DFT results

With DFT (r2SCAN), we obtain for perovskite RbPdF<sub>3</sub> (for T = 300 K) a frequency at which the normalised accumulated lattice thermal conductivity reaches 50% of 82 1/cm and a frequency at which the normalised accumulated lattice thermal conductivity reaches 90% of 237 1/cm.